Calculated properties

Crystal, Space group, System, Method, Remark, Result
gaseous Ga(C5Me5), -, name: (pentamethylcyclopentadienyl)gallium, binary-encounter-Bethe (BEB) theory on G0W0 levels//ωB97X-D3(BJ), not checked against measurements, total electron-impact ionization cross section at 50 eV 29.3 Å²; total electron-impact ionization cross section at 70 eV 30.5 Å²; total electron-impact ionization cross section at 100 eV 29.4 Å²; total electron-impact ionization cross section at 200 eV 23.2 Å²; total electron-impact ionization cross section at 500 eV 13.7 Å²; total electron-impact ionization cross section at 1000 eV 8.37 Å²
cubic Y2O3, Ia-3, "Ca on Y's site, on the Y site with 6 O neighbours at a mean 2.28 Å, net spin 1 μB at charge 0 and 0 μB at charge -1", DD-r2SCAN, the same atoms are lower as another defect; such values missed their lab check, vertical emission energy for radiative electron capture at charge state 0 4.06 eV
formation of H2SO4 and SiH2(OH)(OPH2) from S(O)2(OH)(OOH) and SiH2(OH)(PH2) in aqueous solution, -, "un-ionized molecules at 1 M in pure water, without explicit solvation", PBE0-D3(BJ)/SMD//B3LYP-D4, checked against only a few measurements, change in Gibbs energy on reaction at 25 °C -398.9 kJ mol⁻¹
reaction Ir(MeCp)(chd)* → Ir(cyclo[C(CH2)CHCHCHCH])(chd)* + H* on Ir(211) precovered with 5.5 H per nm², -, "1.82 nm² cell, chd: 1,3-cyclohexadiene", optB88-vdW//rev-vdW-DF2, "the same calculation in rev-vdW-DF2 missed its lab check on clean surfaces' barriers; an adsorbate's ring lies on the surface, and has nearly left its metal", reaction barrier measured from the adsorbed reactant 0.73 eV
the reaction SiI2OH* → SiI2* + OH* on Si-terminated hexagonal MoSi2(10-11), -, -, rev-vdW-DF2, -, "O-Si separation at the saddle point for the dissociating bond 2.31 angstrom; abs(ν_imag) at the TS, rigid slab 173 cm⁻¹; q_Bader(ads) at the TS -0.73 e; E_ZPE(TS) − E_ZPE(IS) -0.02 eV"
MgO (magnesia), Fm-3m, "vacancy–scandium defect pair (V_O–Sc_Mg), charge +1, atom: O with 1 Sc at 2.10 Å and 5 Mg at 2.13 to 2.14 Å, 2.1 Å from the defect", r2SCAN ΔSCF, such values missed their lab check, "binding-energy shift of the O 1s photoemission peak from its position in the defect-free material 0.59 eV; O 1s BE shift due to initial-state effects, relative to the perfect lattice 0.93 eV; final-state contribution to the O 1s core-level shift relative to the perfect crystal -0.34 eV"
ordered Hf0.5Zr0.5O2, Pc, "titanium–lanthanum defect pair (Ti_Hf–La_Zr), polar orthorhombic phase, Hf and Zr in alternate (001) planes, charge 0, spin 1/2, about C1 symmetry, nucleus: O with 2 Zr at 2.05 to 2.18 Å and 1 Hf at 2.11 Å, 2.62 Å from the atom with the most spin", r2SCAN on HSE06 geometries, "a lower, rearranged state exists; in a test radical the isotropic part was over 25% off the all-electron value", ¹⁷O hyperfine coupling (A_xx + A_yy + A_zz)/3 -9.65 MHz; anisotropic ¹⁷O hyperfine coupling constant b (A∥ = a + 2b) -9.51 MHz
CH2CHO* + O* -> CH2CO* + OH* on Pt (111), -, -, RPBE//rev-vdW-DF2, not checked against measurements, Δ_rE for separately adsorbed species -0.78 eV
vitreous Al3O3N, -, "reaction Al-N + H2 → Al-H + H-N of one molecule with one Al-N bond, single site chosen for low TS energy, bond length: 2.04 Å, attacked Al coordination: 1 O + 3 N, leaving N coordination: 4 Al, angles to the bond at that N: 107°, 110°, 112°", rev-vdW-DF2 on r2SCAN+rVV10 geometries, "barely checked against measurements; a learned potential made the glass; other bonds change too; probably about 0.2 eV too low, to judge by coupled cluster on molecules; the search is unsure in glasses with a metal", energy of the transition state with respect to the separated reactants (free molecule and glass) 1.31 eV; activation barrier ΔE‡ referenced to the molecule's most stable precursor state at the bond 0.58 eV
amorphous In-Ga-Zn-O (In:Ga:Zn = 1:1:2), -, "Ga atom (neighbours O at 1.77, 1.82 and 1.92 Å; nearest metal In at 2.65 Å; 3.15 Å from the defect) with the most spin in its sphere at an O vacancy holding one H (charge 0; as H on metal; the missing O was bonded to 1 In and 2 Zn; nearest metals Zn at 1.7 Å, Zn at 2.0 Å, In at 2.3 Å, Zn at 3.0 Å and Zn at 3.1 Å)", HSE06 on r2SCAN geometries, a learned potential made the glass; this form is never the stable one in HSE06, s-orbital spin population in the atom's PAW sphere 0.067 electrons; atomic p spin population (PAW sphere) 0.104 electrons; d-projected spin population within the atomic PAW sphere 0.016 electrons
amorphous Ga-Zn oxide (Ga:Zn = 1:1), -, "Ga atom (with a share of the trapped electrons; neighbours O at 1.87, 1.88 and 2.03 Å; H at 1.99 Å; nearest metal Zn at 2.40 Å; 1.72 Å from the defect) at an O vacancy holding one H (charge -1; as H on metal; the missing O was bonded to 2 Ga and 1 Zn; nearest metals Ga at 1.7 Å, Ga at 2.0 Å, Zn at 2.2 Å, Ga at 3.6 Å and Ga at 3.6 Å)", r²SCAN, a learned potential made the glass; metals trap two of the electrons, defect-induced increase in the s-electron population of the atom's sphere 0.07
ferroelectric orthorhombic ZrO2 (space group Pca21) with 1.56% of the anion sites occupied by N and 1.56% by F, -, "free of stress, Zr32O62NF per cell, coherent 180° polarization switching through the tetragonal (t) phase", r2SCAN+rVV10, this method missed its lab check; real films switch at far lower fields, "intrinsic coercive field from the maximum slope of the switching path, forward 11.1 MV/cm; backward intrinsic coercive field (maximum-slope estimate from the switching path) 10.4 MV/cm"